Computed values

- O diffusion along the coincidence interface of Cu(111) with C-terminated 3C-SiC(-1-1-1), matched at 13:9 surface cells, rotated by 13.9°, SiC strained by -1.4% and -1.4%: PBEsol (remark: the same calculation in r2SCAN missed its lab check; an idealized interface) O interstitial migration barrier along [-101] 1.32 eV, O interstitial migration barrier along [1-21] 1.32 eV
- β-Si₃N₄(0001) surface with 6.0 F and 6.0 NH per nm², C atom (bonded to H, O and 2 C) of intact adsorbed AlMe2(OiPr), surface coverage 0.67 nm⁻²: PBEsol ΔSCF on r2SCAN+rVV10 geometries (remark: its lab check passed, but had no case like this; at best metastable, as a reacted form is lower) EB(C 1s) (adsorbate-free surface E_vac = 0, calibrated to one experimental line) 291.04 eV